Within PW6B95-D3(BJ)//ωB97X-D3(BJ), the pre-reaction adduct for gas-phase formation of HfHCl$_{3}$ and SiCl(NH$_{2}$)$_{3}$ from HfCl$_{4}$ and SiH(NH$_{2}$)$_{3}$ (singlet; second reactant: a molecular model of a hydride on nitride; surface modeled: silicon nitride) (remark: not checked against measurements) is found to have an enthalpy minus the summed enthalpies of the isolated reactants, all at 298 K of -148.6 kJ/mol.
Within ωB97M-V//ωB97X-D3(BJ), the complex of Rh(CH$_{2}$CHCH$_{2}$)$_{2}$(SiH$_{3}$) with CH$_{3}$CHCH$_{2}$ resulting from gas-phase silyl group transfer between Rh(CH$_{2}$CHCH$_{2}$)$_{3}$ and SiH$_{4}$ (in the singlet electronic state) (remark: not checked against measurements) is found to have an enthalpy minus the summed enthalpies of the isolated reactants, all at 298 K of -81.7 kJ/mol.
the reactant complex of the gas-phase reaction MoO2Br2 + Si(OH)2(OSiH3)2 → MoO2(OSi(OH)(OSiH3)2)Br + HBr (singlet; second reactant: a molecular model of a geminal silanol; surface modeled: silica) was studied in r²SCAN-D4//ωB97X-D3(BJ) (remark: not checked against measurements), where its enthalpy minus the summed enthalpies of the isolated reactants, all at 298 K equals -40.0 kJ/mol.
Within PBE0-D3(BJ)//ωB97X-D3(BJ), the reactant complex (RC) for Si(OCH$_{3}$)$_{3}$(CH$_{2}$CH$_{2}$CH$_{3}$) + SiH(OSiH$_{3}$)$_{3}$ → Si(OCH$_{3}$)$_{2}$(CH$_{2}$CH$_{2}$CH$_{3}$)(Si(OSiH$_{3}$)$_{3}$) + CH$_{3}$OH (gas phase) (singlet; second reactant: a molecular model of a hydride; surface modeled: silica) (remark: not checked against measurements) is found to have an enthalpy minus the summed enthalpies of the isolated reactants, all at 298 K of -32.9 kJ/mol.
Within r²SCAN-D4//ωB97X-D3(BJ), the reactant complex of the gas-phase protolysis RhCl(CO)2 + HI → RhI(CO)2 + HCl (singlet) (remark: not checked against measurements) is found to have an enthalpy minus the summed enthalpies of the isolated reactants, all at 298 K of -73.6 kJ/mol.
the pre-reactive complex for the silylation reaction ScBr$_{3}$ + SiH$_{4}$ → Sc(SiH$_{3}$)Br$_{2}$ + HBr in the gas phase (in the singlet electronic state) was studied in PW6B95-D3(BJ)//ωB97X-D3(BJ) (remark: not checked against measurements), where its enthalpy minus the summed enthalpies of the isolated reactants, all at 298 K equals -42.7 kJ/mol.
Within r²SCAN-D4//ωB97X-D3(BJ), the reactant complex of the gas-phase insertion Si(CH3)3(N(CH3)2) + SiH2 → CH3N(CH3)Si(CH3)2SiH2CH3 (in the singlet electronic state) (remark: not checked against measurements) is found to have an enthalpy minus the summed enthalpies of the isolated reactants, all at 298 K of -142.3 kJ/mol.
an intermediate of the gas-phase ligand exchange Ni(CH2CHCH2)Cp + AlH(CH3)2 → NiHCp + Al(CH2CHCH2)(CH3)2 (singlet, with both the old and the new bonds) was studied in PW6B95-D3(BJ)//ωB97X-D3(BJ) (remark: not checked against measurements), where its enthalpy minus the summed enthalpies of the isolated reactants, all at 298 K equals -81.3 kJ/mol.
the reactant complex of the gas-phase abstraction Ni(acac)2 + CH3 → Ni(CH3C(O)CHC(CH2)O)(acac) + CH4 (quartet; acac: acetylacetonate) was studied in ωB97M-V//ωB97X-D3(BJ) (remark: not checked against measurements; a ground state's spin is unsure), where its enthalpy minus the summed enthalpies of the isolated reactants, all at 298 K equals -7.9 kJ/mol.
Within PW6B95-D3(BJ)//ωB97X-D3(BJ), the reactant complex (RC) of the protolysis HfI$_{4}$(g) + CH$_{3}$OH(g) → Hf(CH$_{3}$O)I$_{3}$(g) + HI(g) (in the singlet electronic state) (remark: not checked against measurements) is found to have an enthalpy minus the summed enthalpies of the isolated reactants, all at 298 K of -72.0 kJ/mol.
Within PBE0-D3(BJ)//ωB97X-D3(BJ), a ligand-transfer intermediate in the gas-phase reaction MoO$_{2}$Br$_{2}$ + AlI$_{3}$ → MoO$_{2}$BrI + AlBrI$_{2}$ (S = 0, new bonds formed and old bonds not yet broken) (remark: not checked against measurements) is found to have an enthalpy minus the summed enthalpies of the isolated reactants, all at 298 K of -47.4 kJ/mol.
the gas-phase Co(CH$_{2}$CHCH$_{2}$)(CO)$_{3}$···Al(CH$_{3}$)$_{2}$Cl adduct formed prior to ligand exchange to CoCl(CO)$_{3}$ and Al(CH$_{2}$CHCH$_{2}$)(CH$_{3}$)$_{2}$ (in the singlet electronic state) was studied in PBE0-D3(BJ)//ωB97X-D3(BJ) (remark: not checked against measurements), where its enthalpy minus the summed enthalpies of the isolated reactants, all at 298 K equals -36.8 kJ/mol.